Computed values

compound & symmetry & case & theory & remark & result & lab value \\
\hline
AgAu$_{5}$In$_{4}$Sb$_{4}$ & P$\bar{1}$ & (100) plane strained biaxially by +1% & DFT (r2SCAN) & - & DOS near E$_{F}$ (about ±0.4 eV) 0.370 states/eV per atom; elastic strain energy 1.408 meV per atom; average in-plane stress (σ$_{xx}$ + σ$_{yy}$)/2 (tensile > 0) 0.910 GPa & - \\
Ag$_{10}$AlCd & C2/m & ε$_{biax}$ = -2.25% in the (010) plane, all other strains zero & DFT (PBEsol) & - & DOS near E$_{F}$ (about ±0.4 eV) 0.270 states/eV per atom; elastic strain energy 14.85 meV per atom; average in-plane stress (σ$_{xx}$ + σ$_{yy}$)/2 (tensile > 0) -6.704 GPa & - \\
Nb$_{4}$Mo$_{2}$Si$_{3}$Ge & Amm2 & - & DFT (r2SCAN) & - & DOS near E$_{F}$ (about ±0.4 eV) 0.587 states/eV per atom & - \\
Ag$_{2}$CdSiTe$_{4}$ & Ama2 & - & DFT (r2SCAN) & - & DOS near E$_{F}$ (about ±0.4 eV) 0.361 states/eV per atom; energy per atom referenced to the I$\bar{4}$2m atomic arrangement 104.5 meV per atom & - \\
AlBNSb & P3m1 & - & revTPSS & - & DOS near E$_{F}$ (about ±0.4 eV) 0.157 states/eV per atom & - \\
Pt$_{4}$CoCuAl$_{6}$ & I4/mmm & - & WC & - & DOS near E$_{F}$ (about ±0.4 eV) 0.357 states/eV per atom & - \\
In$_{5}$GaN$_{3}$As$_{3}$ & P3m1 & - & DFT (r2SCAN) & - & DOS near E$_{F}$ (about ±0.4 eV) 0.278 states/eV per atom & - \\
Ta$_{2}$Sn$_{2}$S$_{7}$Se & P3m1 & under an applied pressure of 2 GPa & r2SCAN+D3(BJ) & - & DOS near E$_{F}$ (about ±0.4 eV) 0.288 states/eV per atom & - \\
HfPd$_{6}$Ge$_{6}$ & P6/mmm & - & hybrid DFT (HSE06) & - & DOS near E$_{F}$ (about ±0.4 eV) 0.390 states/eV per atom & - \\
SrLa$_{2}$Al$_{2}$Ge$_{4}$ & P1 & Cm-type ordering & hybrid DFT (HSE06) & - & DOS near E$_{F}$ (about ±0.4 eV) 0.335 states/eV per atom & - \\
CeNiAlSn$_{3}$ & Cmcm & - & hybrid DFT (HSE06) & - & DOS near E$_{F}$ (about ±0.4 eV) 0.492 states/eV per atom & - \\
Pd3Mg7 & Im-3m & - & DFT (r2SCAN) & doubtful & DOS near E$_{F}$ (about ±0.4 eV) 0.345 states/eV per atom & - \\
Sr$_{2}$CaIrS$_{6}$ & P2$_{1}$/c & - & DFT (r2SCAN) & - & DOS near E$_{F}$ (about ±0.4 eV) 0.623 states/eV per atom; Voigt–Reuss–Hill shear modulus 23.73 GPa; Young's modulus E in the Hill approximation 62.56 GPa; Poisson's ratio (Voigt–Reuss–Hill average) 0.318; longitudinal wave speed c$_{L}$ in a polycrystal 4.497 km/s; polycrystalline transverse sound velocity 2.324 km/s & - \\
HfZr2PdNi3P4 & Pm & - & BEEF-vdW & - & DOS near E$_{F}$ (about ±0.4 eV) 0.337 states/eV per atom & - \\
MnIr3O8 & R-3m & - & MS-B86bl & - & DOS near E$_{F}$ (about ±0.4 eV) 0.648 states/eV per atom; spin polarisation of the electronic states near the Fermi level 4.49 %; max. atomic spin moment m$_{s}$ 3.022 Bohr magnetons & - \\
Mn2Pt3Ni3 & P1 & - & MS-PBEl & doubtful & DOS near E$_{F}$ (about ±0.4 eV) 0.946 states/eV per atom; max. atomic spin moment m$_{s}$ 3.452 Bohr magnetons & - \\
FePt$_{2}$B & Pnma & - & SOGGA & - & DOS near E$_{F}$ (about ±0.4 eV) 0.683 states/eV per atom; spin polarisation of the electronic states near the Fermi level -46.66 %; max. atomic spin moment m$_{s}$ 2.612 Bohr magnetons & - \\
NbIr & Pnma & - & DFT (PBEsol) & - & DOS near E$_{F}$ (about ±0.4 eV) 0.747 states/eV per atom; Voigt–Reuss–Hill shear modulus 52.77 GPa; Young's modulus E in the Hill approximation 148.6 GPa; Poisson's ratio (Voigt–Reuss–Hill average) 0.408; longitudinal wave speed c$_{L}$ in a polycrystal 4.756 km/s; polycrystalline transverse sound velocity 1.876 km/s & NbIr (L1_0, P4/mmm): Young's modulus = 268 GPa \\
Zr$_{2}$FeIr & P4/mmm & magnetic configuration: parallel & SCAN+rVV10 & - & DOS near E$_{F}$ (about ±0.4 eV) 0.605 states/eV per atom; spin polarisation of the electronic states near the Fermi level 17.70 %; max. atomic spin moment m$_{s}$ 1.642 Bohr magnetons & - \\
IrCu$_{11}$ & C2/m & - & DFT (PBEsol) & - & DOS near E$_{F}$ (about ±0.4 eV) 0.395 states/eV per atom; Voigt–Reuss–Hill shear modulus 60.22 GPa; Young's modulus E in the Hill approximation 162.8 GPa; Poisson's ratio (Voigt–Reuss–Hill average) 0.351; longitudinal wave speed c$_{L}$ in a polycrystal 4.973 km/s; polycrystalline transverse sound velocity 2.381 km/s & - \\
Hf$_{4}$TeS & Amm2 & - & DFT (PBEsol) & - & DOS near E$_{F}$ (about ±0.4 eV) 0.449 states/eV per atom; energy relative to the P$\bar{6}$m2 ordering with 0% unlike pairs 40.98 meV per atom & - \\
Cu$_{2}$SnTe$_{3}$ & Cc & -3% [001] uniaxial strain & DFT (r2SCAN) & - & DOS near E$_{F}$ (about ±0.4 eV) 0.189 states/eV per atom; elastic strain energy 5.196 meV per atom; uniaxial tensile stress (negative in compression) -1.811 GPa & - \\
Mg$_{2}$Pt$_{9}$Ni & P4/mmm & - & PBEsol+SOC & - & DOS near E$_{F}$ (about ±0.4 eV) 0.979 states/eV per atom & - \\
ZrMn$_{2}$Zn$_{3}$ & P4/mmm & (001) plane strained biaxially by -3% & rVV10+SOC & - & DOS near E$_{F}$ (about ±0.4 eV) 0.708 states/eV per atom; max. atomic spin moment m$_{s}$ 3.291 Bohr magnetons; largest absolute orbital contribution to an atom's magnetic moment 0.010 Bohr magnetons & - \\
Pd$_{10}$AlGaAs$_{2}$ & I4/mmm & - & optB86b-vdW & - & DOS near E$_{F}$ (about ±0.4 eV) 0.197 states/eV per atom & - \\
MnAl2 & P4/mmm & spins 120° spiral & DFT (PBEsol) & - & DOS near E$_{F}$ (about ±0.4 eV) 0.779 states/eV per atom & - \\
Ag$_{3}$Cu$_{3}$Pt & Cmcm & (100) plane strained biaxially by +0.5% & DFT (PBEsol) & - & DOS near E$_{F}$ (about ±0.4 eV) 0.301 states/eV per atom; elastic strain energy 0.409 meV per atom; average in-plane stress (σ$_{xx}$ + σ$_{yy}$)/2 (tensile > 0) 0.868 GPa & - \\
Cd$_{4}$Sn$_{2}$SeTe$_{5}$ & P3m1 & - & DFT (LDA) & - & DOS near E$_{F}$ (about ±0.4 eV) 0.217 states/eV per atom & - \\
Cu$_{2}$Sn$_{2}$Te$_{3}$ & P2$_{1}$/c & - & optB88-vdW & doubtful: the average over energy may be far from the value at the Fermi level itself, and can even change the other way & DOS near E$_{F}$ (about ±0.4 eV) 0.263 states/eV per atom & - \\
Hf$_{3}$TiSe$_{5}$Te$_{3}$ & P3m1 & uniaxial ε_[1$\bar{1}$00] = +2.4%, ε$_{⊥}$ = 0 & HSE06+D3(BJ) & - & DOS near E$_{F}$ (about ±0.4 eV) 0.194 states/eV per atom & - \\
low-temperature monoclinic barium bismuthate & P2$_{1}$/c & - & DFT (LDA) & - & DOS near E$_{F}$ (about ±0.4 eV) 0.092 states/eV per atom & - \\
InSnCu$_{2}$ & P$\bar{6}$m2 & - & BEEF-vdW & - & DOS near E$_{F}$ (about ±0.4 eV) 0.342 states/eV per atom & - \\